* an isolated pair of neutral C and S atoms, lowest electronic state found, the interaction energy over the bare nuclei's repulsion: scalar-relativistic r²SCAN (remark: not checked against measurements) φ(r = 0.35 Å) 0.178, φ(r = 0.4 Å) 0.144, φ(r = 0.45 Å) 0.118, φ(r = 0.5 Å) 0.0985, φ(r = 0.6 Å) 0.0712, φ(r = 0.7 Å) 0.0534
* clean InP(110), reaction Zn(CH3)2(g) → ZnCH3* + CH3* (dissociative adsorption; ZnCH3 goes to the P atom and CH3 to the In atom) at two bonded surface atoms (bare In and bare P), 1.47 nm² cell: r²SCAN+rVV10 bond distance of the new Zn-P bond in the product state 2.23 Å, bond distance of the new C-In bond in the product state 2.17 Å
* monoclinic hafnium oxide (space group No. 14), hydrogen–fluorine defect pair (H_i–F_O), O site with 3 Hf ligands, mean bond length 2.08 Å, net spin moment 0 μB when the charge is 0 and 1 μB when it is -1: DD-r²SCAN (remark: one charge is never the lowest (negative U)) transition level ε(0/-) measured from the VBM 6.17 eV, transition level ε(0/-) measured down from the CBM 0.41 eV
* the aqueous cleavage of the Si-O bond of Si(OH)3-OSiH3 (a cluster model of SiO2) by H2PO4⁻, 3 further explicit waters, etchant at 1 mol/L, associative path: ωB97M-V/SMD//B3LYP-D4 (remark: this method missed its lab check) ΔG of the reactant complex vs. separated reactants (25 °C) 5.6 kJ/mol, Gibbs free energy of the first transition state (Si-O bond formation) relative to the separated reactants at 25 °C 34.2 kJ/mol, Gibbs free energy of the first intermediate (adduct) relative to the separated reactants at 25 °C 33.2 kJ/mol, Gibbs free energy of the second transition state (H transfer) relative to the separated reactants at 25 °C 61.8 kJ/mol, ΔG of the second intermediate vs. separated reactants (adduct, 25 °C) 61.4 kJ/mol, ΔG(separated reactants → product complex) at 25 °C 14.0 kJ/mol
* indium gallium oxide (amorphous, 1 In per 2 Ga), O atom (bonded to 1 In and 2 Ga; 2.85 Å from the defect) at interstitial H (charge -1; as H on metal; nearest metals In at 1.8 Å, Ga at 2.1 Å, Ga at 3.1 Å, Ga at 3.4 Å and Ga at 3.7 Å): HSE06 on r²SCAN geometries (remark: such values missed their lab check; a learned potential made the glass; usually not the lowest form at this charge) ¹⁷O quadrupole coupling constant (C_Q) 6.49 MHz
* free pair of neutral tungsten and lead atoms, most stable electronic state found, E = 0 for the dissociated atoms: scalar-relativistic PBE0 (remark: not checked against measurements) two-body interaction energy at 1 Å separation 348.9 eV, two-body interaction energy at 1.1 Å separation 223.9 eV
* SiC (4H polytype, (000-1) face, H-covered), neutral O atom on C's site, 0.98 nm² supercell: RPBE//r²SCAN+rVV10 (remark: r2SCAN+rVV10 missed its lab check; includes a rearrangement of the surface; other bonds change too) segregation energy from the fifth atomic layer to the top atomic layer (negative if favourable) -1.68 eV
* aqueous cleavage of the B-O bond of B(OH)2-OSi(OH)3 (a cluster model of borosilicate glass) by water (helped by F⁻), with 3 extra explicit water molecules and 1 M etchant, via an associative route: r²SCAN-D4/SMD//B3LYP-D4 (remark: this method missed its lab check) ΔG of the reactant complex vs. separated reactants (25 °C) -5.2 kJ/mol, Gibbs free energy of the first transition state (B-O bond formation) relative to the separated reactants at 25 °C 18.4 kJ/mol, Gibbs free energy of the first intermediate (adduct) relative to the separated reactants at 25 °C 12.9 kJ/mol, Gibbs free energy of the second transition state (H transfer) relative to the separated reactants at 25 °C 14.0 kJ/mol, ΔG of the second intermediate vs. separated reactants (adduct, 25 °C) 12.6 kJ/mol, TS3 free energy vs. free reactants (H transfer with B-O bond rupture, 25 °C) 30.7 kJ/mol
* pristine Co(0001), ordered monolayer of the sulfonic acid C8H18O3S (R-SO3H → RSO3* + ½ H2, R = octyl), 3.81 molecules/nm², 1 per cell: optB88-vdW on rev-vdW-DF2 geometries (remark: not checked against measurements) ΔE_rxn per molecule (vs uncoated surface + gas, negative if favourable) -2.23 eV
* reactant-complex minimum on the gas-phase potential energy surface for HfCl4 + cyclo[NHSiH2NHSiH2] → Hf(NHSiH2NHSiH2Cl)Cl3, singlet; second reactant: a molecular model of a silazane ring of two Si; surface modeled: silicon nitride: ωB97X-D3(BJ) Hirshfeld charge of the first reactant fragment -0.18 e
* cubic Ir (iridium) (space group No. 225), La_Ir at the (111) intrinsic stacking fault: r2SCAN Bader charge on La at the site closest to the fault plane 1.27 e, d_min(La–X) at the site nearest the fault plane, X = any neighboring atom 2.812 Å, QTAIM charge of La at a site remote from the fault 1.27 e, La nearest-neighbour distance far from the fault plane 2.798 Å, ΔV_rel at a site remote from the fault plane 12.6 Å³
* free pair of neutral chromium and nickel atoms, most stable electronic state found, E = 0 for the dissociated atoms: scalar-relativistic MP2 (remark: not checked against measurements; less sure, as one determinant describes the pair poorly; far from CCSD(T), as second order isn't enough) two-body interaction energy at 1.3 Å separation 9.904 eV
* gaseous HfCpCl, name: chloro(cyclopentadienyl)hafnium: binary-encounter-Bethe (BEB) theory on Hartree-Fock orbitals with an ωB97M-V threshold (remark: not checked against measurements; Hartree-Fock's electronic state may differ from DFT's; a ground state's spin is unsure; spin-contaminated) electron-impact ionisation rate coefficient for Maxwellian electrons at kT = 2 eV 1.7e-15 m³/s, electron-impact ionisation rate coefficient for Maxwellian electrons at kT = 3 eV 8.4e-15 m³/s, electron-impact ionisation rate coefficient for Maxwellian electrons at kT = 5 eV 3.8e-14 m³/s, electron-impact ionisation rate coefficient for Maxwellian electrons at kT = 10 eV 1.6e-13 m³/s
* HfO2:Zr (P21/c monoclinic, Zr on 25% of cation sites) with the dopants filling neighbouring cation layers in turn, the layers normal to the b axis of the polar phase, no external stress, supercell composition Hf24Zr8O64: r²SCAN+rVV10 monoclinic angle β 99.2 degrees, cell volume divided by the number of cation sites 34.44 Å³
* gaseous ZnH(OtBu)⁻, doublet, anion of: (tert-butoxo)hydridozinc: ωB97X-D3(BJ) (remark: the ion is at best metastable) Hirshfeld partial charge on zinc -0.14 e, partial charge (Hirshfeld) of the lone H on central Zn -0.25 e, Hirshfeld charge of the tert-butoxy group -0.61 e, Hirshfeld ρ_s(Zn) 0.83, Hirshfeld N_α − N_β for the terminal H on the central Zn 0.10, Hirshfeld α − β electron population of the tBuO ligand 0.07
* H2O2 adsorbed on the clean p(2×2) Si0.5Ge0.5(100) surface with buckled dimers, intact molecule, surface coverage 0.82 nm^-2: RPBE-D3//r²SCAN+rVV10 (remark: the same calculation in r2SCAN+rVV10 missed its lab check; one random arrangement of the alloy; at best metastable, as a reacted form is lower in r2SCAN+rVV10) adsorption energy (negative if bound) -0.62 eV
* gas-phase ion-pair formation e⁻ + As(vinyl)3 → As(vinyl)2⁺ + C2H3⁻ + e⁻: r²SCAN-D4//ωB97X-D3(BJ) (remark: not checked against measurements) 0 K thermochemical threshold energy 9.56 eV
* the gas-phase dissociative ionization e⁻ + AsH2 → AsH + H⁺ + 2 e⁻: PBE0-D3(BJ)//ωB97X-D3(BJ) (remark: not checked against measurements) 0 K thermochemical threshold energy 16.51 eV
* amorphous In2O3, O atom (neighbours In at 2.07 Å (which has 5 O), In at 2.08 Å (6 O), In at 2.14 Å (6 O)), quenched, defect-free, sample ID 2, 1 eV broadening applied, energy calibrant: measured ZnO peak: r²SCAN with a full core hole (remark: such values missed their lab check; a learned potential made the glass) O K-edge onset energy (σ = 0.25 Mb) 531.44 eV, O K-edge absorption centroid position in the 528–548 eV window 538.09 eV, energy of the 1st of 2 peaks in the oxygen K-edge X-ray absorption spectrum 533.9 eV, position of the 2nd of 2 oxygen K-edge absorption peaks 538.1 eV
* dissociation step *CHCHO → *HCO + *CH on the (10-15) facet of Ru: rev-vdW-DF2 (remark: this method missed its lab check) activation barrier relative to the adsorbed reactant 0.78 eV
* one Cd atom on free-standing pristine monolayer 1T-HfSe2: rev-vdW-DF2 on r²SCAN+rVV10 geometries (remark: the same calculation in r2SCAN+rVV10 missed its lab check) E_ads at the most favorable site, referenced to the isolated atom, positive for binding 0.18 eV
* amorphous Al2SiO5, reaction Si-O + H2O → Si-OH + H-O of one molecule with one Si-O bond, at one 1.61 Å bond picked for a low transition state, with the attacked Si bonded to 4 O, and the leaving O to 1 Si and 1 Al at an angle of 122° to the bond, in the product: r²SCAN+rVV10 (remark: a learned potential made the glass; other bonds change too; the attacked bond doesn't fully break) Bader atomic charge Q of the attacked silicon centre 3.25 e, QTAIM charge of the leaving O atom -1.49 e, partial charge (Bader) on the molecule's O -1.49 e, Bader charge on the transferred H atom 0.66 e
* amorphous Si3N4 with 4.3 NH2 and 4.3 NH per nm², carrying the product of N-H* + Mo(NtBu)2(NMe2)2 → N-Mo(NtBu)2(NMe2)* + HNMe2, reaction Mo(NtBu)2(NMe2)* + H2 → MoH(NtBu)2* + HNMe2, 2.33 nm² cell: r²SCAN+rVV10 (remark: not checked against measurements; its edge-sharing tetrahedra may be unusually reactive; one patch of a glass that a learned potential made; the adsorbed and transition states count from slightly different forms of the surface; the reference surface relaxed to a lower form; the slab has a lower form) E_TS − E_IS, with the adsorbed state as initial state (IS) 1.33 eV
* the aqueous cleavage of the Si-C bond of Si(OH)3-CH3 (a cluster model of a low-k organosilicate) by H3PO4, 3 further explicit waters, etchant at 1 mol/L, dissociative path: ωB97M-V/C-PCM//B3LYP-D4 (remark: this method missed its lab check) overall free-energy barrier ΔG‡ (25 °C, largest climb from the reactants or any earlier minimum) 172.9 kJ/mol, log10(k_Eyring/s⁻¹) per bond at 25 °C with 1 mol/L etchant -17.5